Simulation summary

With r2SCAN, we obtain for K on Si's site in diamond cubic Si [Fd-3m] (neutral, 1 unpaired electron, K relaxed off the site) (remark: rough, as an atom is too loosely held to be harmonic) an on-site force constant of K along the softest direction of 1.9 eV/Å², an on-site force constant of K along the intermediate principal axis of 4.1 eV/Å² and an on-site force constant of K along the stiffest direction of 6.0 eV/Å².